DFT results

## amorphous In-Ga mixed oxide with a molar In-to-Ga ratio of 1:1, 36 In atoms, quenched structure 5, no defects
r²SCAN results
remark: not checked against measurements; a learned potential made the glass
site-averaged In 1s binding energy shift ΔEB neglecting final-state effects for the 20 atoms with a first coordination shell of 5 O, relative to the overall In average: 0.09 eV
site-averaged In 1s binding energy shift ΔEB neglecting final-state effects for the 15 atoms with a first coordination shell of 6 O, relative to the overall In average: -0.16 eV